First-principles data

LAK on r2SCAN geometries predicts that an O atom (bonded to 3 In and 1 Zn; 3.50 Å from the defect) at an O vacancy with one H 4.8 Å away (charge -1; as H on metal; the missing O was bonded to 1 In and 2 Zn; the metals nearest to the vacant site are In at 1.4 Å, Zn at 2.0 Å, Zn at 2.5 Å, Zn at 3.1 Å and Zn at 3.3 Å) in amorphous multicomponent oxide with In, Ga and Zn cations in a mole ratio of 1:1:2 (remark: such values missed their lab check; a learned potential made the glass; metals trap two of the electrons, and in HSE06 such forms are almost never as stable as charge +1) has a C_Q(¹⁷O) of -2.14 MHz. DFT-HSE06 predicts that Ca-doped wurtzite ZnS with Ca on 41.7% of cation sites (no applied stress, one SQS realization with cell contents Zn₂₈Ca₂₀S₄₈, uniformly poled (one domain)) (remark: not checked against measurements) has a stress-form piezoelectric constant (e33) of 1.24 C/m2, a stress-form piezoelectric constant (e31) of -0.16 C/m2, a stress-form piezoelectric constant (e15) of -0.09 C/m2 and an e31,f of -1.01 C/m2. r2SCAN on HSE06 geometries predicts that Rh_Ge in rutile GeO₂ (P4₂/mnm) (charge +1, spin 1, about D2h symmetry, nucleus: Ge with 6 O at 1.85 to 1.90 Å, 3.47 Å from the atom with the most spin, mean of 4 alike) has a CQ(⁷³Ge) of 14.7 MHz and a local spin population from Voronoi analysis of 0.000 electrons. r2SCAN+rVV10 gives the reaction OH* + MeOH → OMe* + H2O (surface group's replacement) on hydroxylated monoclinic HfO2(-111), with 2.3 terminal OH and 2.3 bridging OH per nm² (1.31 nm² cell) a highest occupied level of the slab relative to the vacuum level before the reaction of -7.02 eV, a slab LUMO energy relative to vacuum before the reaction step of -2.18 eV, a vacuum-aligned highest occupied eigenvalue of the slab in the final state without any gas-phase product of -6.31 eV and a lowest unoccupied orbital energy of the slab on the vacuum scale after the step, once any gaseous product has left of -1.92 eV. DFT-r2SCAN predicts that S migration by the interstitial mechanism in TaC (Fm-3m) (at rest S takes a site of C and pushes that atom out) (remark: not checked against measurements; the small cell strains the interstitial, raising its energy; the small cell strains the saddle, raising its energy) has a migration energy for three-dimensional diffusion excluding zero-point energy of 3.06 eV and a migration energy for three-dimensional diffusion including zero-point energy of 3.05 eV. DFT-HSE06 predicts that Ca on Ga's site next to Mg on Ga's site in wurtzite GaN (P63mc) (charge -1, spin 1/2, about Cs symmetry, nucleus: Ga with 4 N at 1.93 to 1.94 Å, 1.93 Å from the atom with the most spin, mean of 2 alike) (remark: the isotropic part lacks core polarization) has a ⁶⁹Ga principal hyperfine coupling constant (smallest in magnitude) of -99.1 MHz, an intermediate-magnitude principal value of the ⁶⁹Ga hyperfine tensor of -102 MHz and a ⁶⁹Ga principal hyperfine coupling constant (largest in magnitude) of -102 MHz. DFT-HSE06 predicts that the Hᵢ-Oᵢ complex in beta-Ga₂O₃ (overall spin moment 1 μB when the defect charge is 0, 0 μB when it is -1, metastable arrangement when it is -1) (remark: one charge is never the lowest (negative U)) has a mass-weighted structural difference ΔQ = (Σ mi ΔR_i²)^½ between charge states 0 and -1 of 3.98 amu^½ Å and a largest shift in atomic position between the relaxed 0 and -1 charge states of 0.36 Å. harmonic transition-state theory on rev-vdW-DF2 gives the surface reaction Si₃H₈_ad → SiH₃SiHSiH₃_ad + H_ad on Si-terminated MoSi₂(112) (tetragonal phase) in the presence of 14.5 coadsorbed F per nm² (cell cross-section 1.24 nm^2) (remark: this method missed its lab check on clean surfaces' barriers; the layer has a lower arrangement that the search missed; the surface itself rearranges; counts from the reactant's rearranged layer; may include a further rebuilding of the surface) a log10 of the unblocked reaction probability per gas-surface encounter at 300 °C (no blocking by the layer) of -11.1. PBEsol on HSE06 geometries gives the Si_Hf-Si_Hf complex in ordered Hf₀.₅Zr₀.₅O₂ (Pc) (polar orthorhombic phase, Hf and Zr in alternate (001) planes, charge -1, spin 1/2, about C1 symmetry, nucleus: Hf with 7 O at 2.01 to 2.27 Å, 3.42 Å from the atom with the most spin) (remark: this charge is never the stable one) a local spin population from Voronoi analysis of 0.091 electrons. r2SCAN on HSE06 geometries predicts that the Cl_C-Ti_Si complex in 4H-SiC (4H polytype, charge +1, spin 1, on the quasi-cubic site of C and the quasi-cubic site of Si, about Cs symmetry, nucleus: Si with 4 C at 1.89 to 1.90 Å and 1 Si at 2.62 Å, 5.75 Å from the atom with the most spin, mean of 2 alike) (remark: the ground state is unsure; the isotropic part lacks core polarization) has an A_iso(²⁹Si) of -7.04 MHz and an anisotropic HF interaction constant b for ²⁹Si (defined by A∥ = a + 2b) of -0.83 MHz. RPBE//rev-vdW-DF2 predicts that Ni(acac)2 adsorbed on Al-terminated NiAl(100) (acac: acetylacetonate) (remark: the same calculation in rev-vdW-DF2 missed its lab check on binding energies) has a harmonic-oscillator adsorption free energy at 10 Pa, 200 °C of -2.17 eV, a harmonic-oscillator adsorption free energy at 10 Pa, 300 °C of -1.81 eV and a harmonic-oscillator adsorption free energy at 10 Pa, 400 °C of -1.45 eV. DFT-HSE06 predicts that CH3 on Te's site in free-standing monolayer 2H-MoTe2 (remark: the same atoms are lower as another defect; not checked against measurements) has a formation energy when neutral (from graphite, H2 gas and solid Te) of 2.25 eV. transition-state theory on RPBE with PBEsol's prefactor gives an adsorbed Bi monomer at a type-B step (triangular microfacet) on Ti(0001) (remark: the same calculation in r2SCAN+rVV10 missed its lab check on barriers; only a scale, as the barrier is under 3 kT) a k_edge per path for hopping along the step foot (T = 400 °C) of 1.2e+11 s⁻¹. r2SCAN on r2SCAN+rVV10 geometries gives the reaction Si-O + H2 → Si-H + H-O of one molecule with one Si-O bond in Si₃₀B₈O₇₂ glass (a borosilicate with cation ratio B:Si = 4:15) (one bond chosen as representative, 1.63 Å long, coordination 4 O at the attacked Si and 2 Si at the leaving O, angle at that O 126°) (remark: not checked against measurements; the glass is a bond-switching model) an insertion energy of the intact molecule from the gas phase to a site beside the bond in the empty glass of 0.02 eV. transition-state theory with Eckart tunneling on CCSD(T)//ωB97X-D3(BJ) gives the formation of WOF₃ and GeH₃F from WOF₄ and GeH₃ via gas-phase abstraction (remark: not checked against measurements; strong spin-orbit coupling is left out; its basis overbinds saddles with such heavy atoms, so the barrier is probably too low) a log10 k at 100 °C (high-pressure limit, k in cm³ molecule⁻¹ s⁻¹) of -18.2, a log10 k at 200 °C (high-pressure limit, k in cm³ molecule⁻¹ s⁻¹) of -17.1, a log10 k at 300 °C (high-pressure limit, k in cm³ molecule⁻¹ s⁻¹) of -16.3 and a log10 k at 400 °C (high-pressure limit, k in cm³ molecule⁻¹ s⁻¹) of -15.7. B3LYP-D4/C-PCM with no outer waters gives [Ru(C₂H₄NO₂)(OH)(H₂O)₃] dissolved in water (octahedral, singlet, ligand bound by 1 amine N and 1 carboxyl O; ligand, in any protonation state: glycinate) a distance from the Ru center to the coordinated amine nitrogen of 2.090 Å, a r(Ru–O_carboxyl) of 2.091 Å, a ruthenium–hydroxide bond length of 2.080 Å, a shortest Ru–Ow bond distance of 2.180 Å and a max. ruthenium–water bond length r(Ru–Ow) of 2.216 Å. HISS predicts that Zn_C in cubic diamond (C) (spin-polarized, total moment 1 μB at charge state -1 and 0 μB at charge state -2) (remark: such values missed their lab check) has a vertical emission energy for radiative capture of an electron by the defect in charge state -1 of 2.52 eV, a vertical defect-to-conduction-band transition energy, initial charge -2 of 2.87 eV, a vertical emission energy for radiative capture of a hole by the defect in charge state -2 of 3.15 eV and an E_opt (vertical), hole photoionization to the valence band from charge -1 of 3.50 eV. rev-vdW-DF2 gives the dissociation of adsorbed H₂O into OH* and H* on Ru(10-15) bearing 1.2 2,3-dimethyl-1,3-butadiene per nm² (1.69 nm² cell, dmbd: 2,3-dimethylbutadiene) a dTS(O-H), breaking bond of 1.32 Å, an absolute value of the transition-state imaginary frequency, frozen slab of 1309 cm-1, a q_Bader(ads) at the TS of -0.34 e and a ZPE correction to Ea,fwd of -0.22 eV. DFT-r2SCAN predicts that a silicon monovacancy near the interface of Al₂O₃ with the (001) face of silicon (8.6 Å into the Si from interface 2, the lower (001) face of Si against Al2O3, at a site bonded to 4 Si) (remark: one site in one model; a broken-symmetry spin state; the same calculation in HSE06 missed its lab check) has an effective correlation energy U (negative for negative-U behavior), charge state 0 of 0.44 eV. DFT-r2SCAN predicts that a Ga atom (neighbours O at 1.82, 1.82 and 1.88 Å; H at 1.62 Å; nearest metal Zn at 2.85 Å; 1.62 Å from the defect) at an O vacancy holding one H (charge +1; as H on metal; the missing O was bonded to 1 Ga and 3 Zn; nearest metals Ga at 1.7 Å, Zn at 2.0 Å, Zn at 2.1 Å, Zn at 2.6 Å and Zn at 3.4 Å) in amorphous multicomponent oxide with In, Ga and Zn cations in a mole ratio of 1:3:6 (remark: not checked against measurements; a learned potential made the glass; without the cell's charged background, about 0.2 eV higher per unit of positive charge; with the core hole its sign may differ) has an initial-state Ga 1s core-level binding energy shift relative to the Ga average in the defect-free film of 0.23 eV and an initial-state chemical shift of the Ga 1s XPS binding energy from the same atom's defect-free value of 0.44 eV. HISS gives the O-site F dopant in amorphous InGaZnO (In/Ga/Zn = 2/1/1) (in place of an O atom that was bonded to two Zn (1.91, 1.95 Å) and two In (2.18, 2.28 Å)) (remark: a learned potential made the glass; not checked against measurements; one site in one model) a Fermi level, counted upwards from the conduction band minimum, at which the ion takes two electrons and parts into a neutral O vacancy and a distant ion (charge +1) of 0.65 eV. PBE0-D3(BJ)//ωB97X-D3(BJ) predicts that the gas-phase oxidative addition MoHCp(CO)2 + Si2H6 → MoH(SiH3)2Cp(CO)2 (remark: the same calculation in ωB97M-V missed its lab check on transition metals' reaction enthalpies) has a ΔrH(298 K) of -171.2 kJ/mol. DFT-PBEsol predicts that an iridium adatom on palladium (111) has a d_min(adatom–Pd) at the lowest-energy adsorption site of 2.43 Å, a height h at the preferred adsorption site, above the top atom of the clean surface of 1.74 Å, a Bader charge in the most favourable adsorption site of 0.01 e, a magnitude of the adatom's Hirshfeld magnetic moment (spin only) at the lowest-energy site of 1.38 Bohr magnetons and an energy in the hcp hollow less that in the fcc hollow of 0.031 eV. DFT-r2SCAN gives B3-type AlN with cation-site occupancies of 8.33% Ga and 8.33% Lu (stress-free, Al₄₀Ga₄Lu₄N₄₈ SQS supercell, one configuration) (remark: not checked against measurements) an a-axis lattice constant of 4.442 Å.